DFT results

Formula  System  Theory  Remark  Distance between Sc and its 4 nearest As neighbours [Å]  k_stretch(Sc–As) for the 4 nearest As atoms [eV/Å²]
GaAs  point defect Sc_Ga, charge-neutral  DFT (PBEsol)  from a small supercell, whose images affect the defect strongly  2.58  6.7